{"compound": "SrAlSi", "space_group": "#187", "method": "DFT-r2SCAN", "average Bader volume of Sr [Å3]": 20.4, "average Bader volume of Al [Å3]": 15.3, "average Bader volume of Si [Å3]": 39.0}
{"compound": "YMnAl5", "space_group": "#123", "method": "DFT-r2SCAN", "average Bader volume of Y [Å3]": 15.4, "average Bader volume of Mn [Å3]": 23.9, "average Bader volume of Al [Å3]": 17.6}
{"compound": "Na2LiPt2O6", "space_group": "C2/m", "method": "DFT-r2SCAN", "cohesive energy E_c including the spin-orbit interaction [eV per atom]": 4.07}
{"compound": "LaNiRhSnP", "space_group": "P4/nmm", "method": "DFT-r2SCAN", "average Bader charge of La [e]": 1.54, "average Bader charge of Ni [e]": -0.53, "average Bader charge of Rh [e]": -0.30, "average Bader charge of Sn [e]": -0.10, "average Bader charge of P [e]": -0.61}
{"compound": "Co6NiPt", "space_group": "#12", "method": "DFT-r2SCAN", "abs(m_spin) on Ni (SOC) [μB]": 0.73, "abs(m_spin) on Pt (SOC) [μB]": 0.35, "total spin moment M_spin with spin–orbit coupling (SOC) [μB per formula unit]": 12.41}
{"compound": "La2Zn4Al3Ge", "space_group": "#115", "method": "DFT-r2SCAN", "average Bader volume of La [Å3]": 23.2, "average Bader volume of Zn [Å3]": 21.3, "average Bader volume of Al [Å3]": 14.8, "average Bader volume of Ge [Å3]": 22.9}
{"compound": "RbFeHfS3", "space_group": "P-1", "method": "DFT-r2SCAN", "magnetic moment [μB/atom]": 0.0}
{"compound": "Ag2CdSiTe3S", "space_group": "#8", "method": "r2SCAN+rVV10", "shear modulus [GPa]": 14.4, "Young's modulus of elasticity [GPa]": 39.1, "Poisson ratio": 0.36, "density [g/cm³]": 5.64, "inverse volume compressibility [GPa]": 47.2, "universal anisotropy": 0.81}
{"compound": "Ta2VPd8", "space_group": "C2/m", "method": "DFT-r2SCAN", "volume per atom [Å³ per atom]": 15}
{"compound": "Pd6AuBi2", "space_group": "C2/m", "method": "DFT-r2SCAN", "number of 6p electrons per bismuth atom in filled states": 3.0, "band center ε_6p − E_F of occupied Bi states [eV]": -4.21}
{"compound": "germanium monophosphide", "space_group": "#36", "method": "r2SCAN+rVV10 shifted to the HSE06 gap", "RI (long-wavelength limit)": 3.22, "high-frequency dielectric constant": 10.3, "real part of the complex refractive index at 589 nm": 3.70, "zero-frequency electronic birefringence Δn(0)": 0.085, "Δn at 589 nm": 0.113, "E_onset (direct absorption, α = 1/μm) [eV]": 2.07}
{"compound": "Y5SbTe5", "space_group": "#12", "method": "r2SCAN+rVV10", "orbital-resolved DOS at E_F for Y 4d (eV⁻¹ per Y atom)": 0.59, "orbital-resolved DOS at E_F for Sb 5s (eV⁻¹ per Sb atom)": 0.003, "orbital-resolved DOS at E_F for Sb 5p (eV⁻¹ per Sb atom)": 0.072, "orbital-resolved DOS at E_F for Te 5s (eV⁻¹ per Te atom)": 0.002, "orbital-resolved DOS at E_F for Te 5p (eV⁻¹ per Te atom)": 0.061}